Simulation summary

crystal & space group & system & method & result & measured \\
\hline
Ni$_{3}$B$_{2}$ & #127 & - & r2SCAN & bulk modulus B$_{0}$ 279 GPa & - \\
Sr$_{2}$Ga$_{3}$Si$_{4}$ & #12 & - & r2SCAN & E$_{form}$ -0.3 eV per atom & - \\
Ba3LaCuAs4 & Pmmn & no spin & r2SCAN & calculated bandgap 0.1 eV & - \\
AuInMoS$_{4}$ & #147 & - & r2SCAN+rVV10 & magnetic moment 0.0 μB/atom & - \\
LiAg$_{2}$VO$_{4}$ & #14 & - & r2SCAN & density 5.18 g/cm3; formation energy with respect to competing phases 25 meV per atom & - \\
Zr$_{2}$AgB$_{3}$ & #164 & plane: (0 0 1), along: 1 0 0 & r2SCAN & ideal strength τ$_{max}$ for (001)[100] shear 3.7 GPa; shear strain corresponding to the ideal shear strength 6 % & - \\
NiV2O5 & Cmcm & - & r2SCAN+U & magnetic moment 0.0 μB/atom & - \\
Rh$_{24}$SiB$_{23}$ & #164 & - & r2SCAN & magnetic moment 0.0 μB/atom & - \\
MnInO2(BO3) & P3 & - & r2SCAN+U & density 5.41 g/cm3; formation energy with respect to competing phases 30 meV per atom & - \\
alpha-Ga2O3 & R-3c & - & r2SCAN+rVV10 & magnetic moment 0.0 μB/atom & - \\
SrNb & #164 & - & r2SCAN & E$_{form}$ 0.0 eV per atom & - \\
Fe5AlB2 & I4/mcm & (112) surface & r2SCAN & surface energy 2.3 J/m² & - \\
KNaTiF6 & P63mc & - & r2SCAN & E$_{form}$ -3.4 eV per atom & - \\
SrMn$_{2}$Ge & #129 & - & r2SCAN & magnetic moment 0.1 μB/atom & - \\
Cr$_{3}$Rh$_{5}$ & #38 & double counting: fixed, bands: r2scan, kelvin: 600 & r2SCAN+DMFT at 600 K with a fixed double counting & magnetic-ion character at the poorer band edge in DMFT, set to 0 if gapless or if a wide band determines the gap 0.00 % & - \\
Nb2CrC3 & I4/mmm & - & r2SCAN & largest atom-resolved magnetic moment 2.20 μB; saturation magnetization 0.42 T; magnitude of the spin polarisation of the Fermi-level density of states 35 %; E(lowest non-FM order) − E(FM) 18.4 meV per magnetic atom & - \\
rutile-type ZrO$_{2}$ (110) surface & - & - & r2SCAN & surface energy 1.1 J/m² & ZrO2 (amorphous): mean surface energy = 0.7 J/m² (surface enthalpy, derived from calorimetric data) \\
Y3SbO7 & Amm2 & - & r2SCAN+rVV10 & magnetic moment 0.0 μB/atom & - \\
Ca4CoN4 & I4/m & - & r2SCAN & magnetic moment 0.0 μB/atom & - \\
Fe2GeO5 & Pnnm & - & HSE06 & volume 12 Å^3/atom & - \\
SrTiO$_{2}$ & #99 & - & r2SCAN+U & density 4.67 g/cm3; formation energy with respect to competing phases 110 meV per atom; Fermi-level density of states 0.27 per eV per atom & - \\
MnFe$_{3}$In$_{4}$O$_{12}$ & #59 & - & r2SCAN+U & volume 12 Å^3/atom & - \\
Nb$_{3}$Fe$_{2}$CoB & #227 & - & r2SCAN & magnetic moment 0.9 μB/atom & - \\
Cu$_{2}$VO$_{5}$ & #58 & - & r2SCAN & density 4.13 g/cm3; formation energy with respect to competing phases 53 meV per atom; atomisation energy per atom 4.77 eV per atom & - \\